First-principles data

Compound & Space group & System & Functional & Result \\
\hline
Hf2ZrS3Se3 & P3m1 & - & PET-OMat-S+D3(BJ) (machine-learned potential) & C44 15.14 GPa; polycrystalline Poisson's ratio ν (Hill average) 0.223 \\
2H-CdI2 & - & atomically thin sheet, 4-layer stack & LAK & ionization energy 6.55 eV \\
AlB2-type ZrB2 & P6/mmm, no. 191 & O_B defect, substituted fraction x = 1/16 & DFT-PBE & substitutional energy 1.54 eV \\
HfSTe & - & atomically thin sheet & DFT-PBE & workfunction 4.65 eV \\